DFT results

gas-phase dissociative ionization e⁻ + Sb(vinyl) → Sb⁺ + C2H3 + 2 e⁻
functional: ωB97M-V//ωB97X-D3(BJ)
remark: not checked against measurements; an atom's spin-orbit lowering may be too small
thermochemical threshold energy at 0 K: 11.09 eV

a 2-atom Ir cluster on Ru(0001), with a quarter layer of O in hcp hollows (2×2), lowest form found, including any reaction with the surface
functional: r2SCAN+rVV10
remark: this method missed its lab check; it reacts with the surface, and a lower structure may well be missing; the slab's magnetism may be an artefact
binding energy per atom against isolated adatoms (positive if bound): 0.93 eV
energy per atom relative to the bulk metal: 1.71 eV
binding energy per atom against free atoms (positive if bound): 5.87 eV

gas-phase reaction Sb(NHtBu)3 → Sb(NHtBu)2 + NHtBu
functional: r2SCAN-D4//PBE0-D3(BJ)
remark: not checked against measurements
bond dissociation enthalpy at 298 K: 233.8 kJ/mol

α-cristobalite SiO₂(101) with single silanols (one OH per surface Si) at 4.9 per nm², reaction O-SiMe3* + H → O-SiMe2(CH2)* + H2 (hydrogen abstraction by a radical; following O-H* + SiMe3(NMe2) → O-SiMe3* + HNMe2; the grafted Si is bonded to one O of the surface), 1.63 nm² cell
functional: ωB97M-V//r2SCAN+rVV10
remark: not checked against measurements
activation barrier (from the adsorbed state): 0.46 eV
transition-state energy (relative to the separated reactants): 0.50 eV
reverse barrier (from the adsorbed products): 0.57 eV
overall barrier (largest rise from any state to a later one, desorption included): 0.50 eV

H diffusion toward the bulk at the Cu(111) surface, 2.0 H atoms/nm², from its most stable site on the surface to that up to 2.15 Å deep, no tunneling
functional: rev-vdW-DF2 + harmonic transition-state theory
log10 of the rate constant in s⁻¹ (200 °C): 5.0
log10 of the rate constant in s⁻¹ (300 °C): 6.4
log10 of the rate constant in s⁻¹ (400 °C): 7.4

the gas-phase ion-pair formation e⁻ + MoCl3Br2 → MoCl2Br2⁺ + Cl⁻ + e⁻
functional: B2GP-PLYP-D3(BJ)//ωB97X-D3(BJ)
remark: not checked against measurements
thermochemical threshold energy at 0 K: 6.86 eV

gas-phase dissociative electron attachment e⁻ + Ti(NEtMe)3 → Ti(NEtMe)2 + NEtMe⁻
functional: r2SCAN-D4//ωB97X-D3(BJ)
remark: not checked against measurements
thermochemical threshold energy at 0 K: 2.82 eV

gaseous [InMe2(NEtMe)]2
functional: PBE0-D3(BJ)
In-C distance (centre to ligand): 2.162 Å
In-N distance (centre to ligand): 2.245 Å
intrinsic atomic orbital charge on the central In: 0.93 e
Bader charge on the central In: 1.38 e
distance between the two central atoms: 3.260 Å

isolated Ar⁰–As⁰ atom pair, lowest electronic state found, head-on collision, by centre-of-mass energy
functional: scalar-relativistic r2SCAN
remark: not checked against measurements
distance of closest approach (at 1000 eV): 0.523 Å
distance of closest approach (at 3000 eV): 0.3492 Å

Si₃₆N₂₂C₂₈H₅₄ model of a-SiCN:H at 39 at% H, reaction Si-H + NH3 → Si-NH2 + H2 of one molecule with one Si-H bond, at one 1.5 Å bond picked for a low transition state, with the attacked Si bonded to 2 H, 1 N and 1 C, and the leaving H to 1 Si
functional: r2SCAN+rVV10
remark: this method missed its lab check on reaction energies; the glass is a bond-switching model
reaction energy (from the free gas and the empty glass, with the by-product removed to the gas, negative if favourable): -0.53 eV

CH3NC(CH2)N adsorbed on Al-terminated RuAl(100)
functional: rev-vdW-DF2
net Bader charge on the adsorbate: -2.38 e
work function change on adsorption (one adsorbate per 1.07 nm²): 0.16 eV
highest harmonic wavenumber of the adsorbate: 3091 cm-1

clean Al(111), C atom (bonded to 2 C and O) of intact adsorbed acetylacetone (enol), coverage 0.91 per nm²
functional: PBEsol ΔSCF on r2SCAN+rVV10 geometries
remark: not checked against measurements
core-level C 1s binding-energy shift (relative to C bonded to O and 2 C in gaseous Hacac, 1.25, 1.43 and 1.50 Å from its heavy neighbours, after adding the adsorbate-free surface's work function): -2.98 eV

electron-impact fragmentation of MoF₃Cl₂ gas into the cation MoF₃Cl⁺ and the atomic anion Cl⁻
functional: r2SCAN-D4//ωB97X-D3(BJ)
remark: not checked against measurements
thermochemical threshold energy at 0 K: 8.24 eV

(Mg, Si)-codoped w-GaN with Mg on 4.17% and Si on 4.17% of cation sites, stress-free, one quasi-random Ga44Mg2Si2N48 cell, uniform polarization reversal through the layered hexagonal structure
functional: r2SCAN
remark: the same calculation in r2SCAN+rVV10 missed its lab check; real films switch at far lower fields
intrinsic coercive field from the path's steepest slope (forward): 41.0 MV/cm
intrinsic coercive field from the path's steepest slope (backward): 41.9 MV/cm

Mn at the Σ9 (221)[11̄0] symmetric tilt grain boundary in fcc Ir, substituting for Ir, 2.25 solute atoms per nm²
functional: PBEsol + Landauer transport
remark: the same calculation in r2SCAN missed its lab check on pure metals' clean boundaries; what a magnetic solute adds depends strongly on the functional; may not be converged
specific resistance of one spin channel alone (spin up): 1.28 fΩ m²
specific resistance of one spin channel alone (spin down): 1.52 fΩ m²

a free-standing (110) film of 2 cation layers cut from rutile (P42/mnm) GeO2, bare
functional: r2SCAN+rVV10
remark: not checked against measurements
mean bond length of O bound to 2 cations (at the surface): 1.78 Å
mean Bader charge of O bound to 2 cations (at the surface): -1.21 e
mean bond length of O bound to 3 cations (at the surface): 1.92 Å
mean Bader charge of O bound to 3 cations (at the surface): -1.27 e

Ti-site-substituted CaTiO₃ in the perovskite structure (1 Sn per 8 f.u.), stress-free, space group P1
functional: r2SCAN+rVV10
remark: not checked against measurements
effective coordination number of Ti: 5.9
largest displacement of Ti from its ideal site: 0.07 Å
mean bond length of Sn: 2.034 Å
shortest bond of Sn: 2.030 Å
effective coordination number of Sn: 6
largest displacement of Sn from its ideal site: 0.00 Å

Si₃H₈* → SiH₃SiH₂* + SiH₃* on Ni/Si-terminated NiSi(111)
functional: harmonic transition-state theory on RPBE//rev-vdW-DF2
remark: the reactant is unbound in this method, so this means little
log10 of the forward rate constant in s⁻¹ (200 °C): 2.5
log10 of the forward rate constant in s⁻¹ (300 °C): 3.9
log10 of the forward rate constant in s⁻¹ (400 °C): 4.9

isolated V⁰–Zr⁰ atom pair, lowest electronic state found, spin-unrestricted
functional: scalar-relativistic r2SCAN
net number of unpaired spins (0.25 Å apart): 1
net number of unpaired spins (0.3 Å apart): 3
net number of unpaired spins (0.35 Å apart): 5
net number of unpaired spins (0.4 Å apart): 5
net number of unpaired spins (0.45 Å apart): 1
net number of unpaired spins (0.5 Å apart): 1

Si-terminated (021) surface of C49-TiSi₂ (indexed with a < c < b) with a layer of adsorbed F atoms, 1.36 nm² cell
functional: rev-vdW-DF2
remark: not checked against measurements; the surface itself rearranges
mean formation energy per adsorbate (9.6 per nm², against F2(g)): -4.02 eV
mean formation energy per adsorbate (11.1 per nm², against F2(g)): -4.03 eV

the reaction Mo(NH)Br2* → MoNBr2* + H* on Mo/N-terminated β-Mo2N(001)
functional: harmonic transition-state theory on rev-vdW-DF2
remark: this method missed its lab check on barriers; a lower path, on which other bonds change too, may exist
log10 of the forward rate constant in s⁻¹ (200 °C): 2.8
log10 of the forward rate constant in s⁻¹ (300 °C): 4.7
log10 of the forward rate constant in s⁻¹ (400 °C): 6.1
log10 of the backward rate constant in s⁻¹ (300 °C, per site at unit coverages): 1.3

Pt₂CuIn (space group #123), r2SCAN structure
functional: HSE06 + Boltzmann transport with a constant relaxation time
remark: the same calculation in r2SCAN missed its lab check on Hall coefficients for a constant mean free path
ordinary weak-field Hall coefficient at 295 K (negative if electron-like) (field along a): 1.64 ×10⁻¹⁰ m³/C
ordinary weak-field Hall coefficient at 295 K (negative if electron-like) (field along c): 5.59 ×10⁻¹⁰ m³/C
ordinary weak-field Hall coefficient at 295 K (negative if electron-like) (averaged over directions): 2.96 ×10⁻¹⁰ m³/C

Mg in place of Al paired with O in place of N at the 180° domain wall on (10-10) in wurtzite AlN, the zigzag inversion boundary IDB*, charge 0, defect at (0.333, 0.667, 0) and (-0.333, 0.333, 0) of the non-polar parent's cell, one defect per 93 Å² of wall, wall moving held flat
functional: r2SCAN+rVV10
remark: not checked against measurements
highest overall climb for the wall to pass the defect (easier direction): 3.317 eV
highest overall climb for the wall to pass the defect (harder direction): 3.339 eV
barrier for the same area of wall without the defect: 3.109 eV

germanium (space group Fd-3m) substitutionally doped with bismuth to 3.4×10²⁰ atoms/cm³ (0.781 atomic percent), periodic array of neutral dopants, at the undoped r2SCAN lattice
functional: r2SCAN
remark: rough, as the carriers share unlike valleys
mean linear lattice strain if the cell were freed: 0.273 %
linear lattice strain per dopant density: 7.99 Å³